TaPt3 (Pm-3m)
functional: r²SCAN
remark: without LO-TO splitting
highest phonon wavenumber at q = 0 (without LO–TO splitting): 159 1/cm

Mo2Ru4IrAl (R-3m)
functional: r²SCAN
DOS within ~0.2 eV of E_F: 0.258 states/eV per atom

ordered K0.5Rb0.5AlSi (P4mm)
functional: MACE-MPA-0 (machine-learned potential)
Hill-averaged shear modulus G_H: 12.59 GPa
Young's modulus E in the Hill approximation: 30.38 GPa
second-order elastic constant C11: 47.46 GPa
second-order elastic constant C12: 9.14 GPa
second-order elastic constant C13: 10.81 GPa
second-order elastic constant C33: 16.71 GPa

GaB4As3PSb (P1), [100] axis strained uniaxially by -2.4%
functional: r²SCAN
V/N: 15.4 Å^3/atom

HfV2WN4 (Pmm2), constrained to the HfNb2WN4 lattice
functional: GGA-PBEsol
remark: doubtful
electron-phonon coupling strength λ: 0.248
electronic mean free path ℓ at room temperature: 4.012 nm

MgZnSe2 (R-3m)
functional: TASK
remark: doubtful
hole effective mass m_h* harmonically averaged over directions: 0.575 m0

TiTaWMo (Pm)
functional: r²SCAN
room-temperature resistivity: 17.9 micro-ohm cm

ordered Zr0.5Ti0.5SeTe (P3m1)
functional: HSE
DOS within ~0.2 eV of E_F: 0.179 states/eV per atom

Zr2ZnC (P6_3/mmc)
functional: HSE
remark: doubtful: it includes the strain energy of another functional's geometry
enthalpy of formation: -0.61 eV per atom

MgZn2SbAs (C2/m)
functional: SevenNet-0 (machine-learned potential)
enthalpy of formation: -0.21 eV per atom

Ca4La4IrRu (I4/mmm), (001) biaxial strain, ε = -1%
functional: r²SCAN
V/N: 36.1 Å^3/atom

aluminium antimonide, uniaxially strained by +2% along [110], zero transverse strain
functional: HSE
theoretical band gap E_g: 1.68 eV
experiment: unstrained AlSb (sphalerite, F-43m): band gap 1.6 eV (298 K)

IrSnTe (P21/c)
functional: PET-OMat-S (machine-learned potential)
remark: without LO-TO splitting
highest phonon wavenumber at q = 0 (without LO–TO splitting): 222 1/cm

ordered Sn0.125Ge0.125Si0.75 (P-42m), (001)-plane biaxial strain: +2.4%, cell clamped out of plane
functional: r²SCAN
nearest-neighbor distance averaged over all atoms: 2.446 Å
shortest Ge–neighbor distance in the first coordination shell: 2.458 Å
distance from germanium to the furthest atom in its first coordination sphere: 2.458 Å

Pt2CuAl (Fm-3m)
functional: GAM
enthalpy of formation: -0.62 eV per atom

Sr2Ni2In3Sn3 (C2)
functional: vdW-DF3-opt1
DOS within ~0.4 eV of E_F: 0.440 states/eV per atom